Calculated properties

Q: What does PBE give for the (101̄1) surface plane of PtCs₂ (P6₃/mmc) (remark: perhaps lowered by a distortion)?
A: The surface energy is 0.1 J/m2.

Q: What does PBE give for the (001) surface plane of MgBaSi (P4/nmm)?
A: The surface energy is 0.2 J/m2.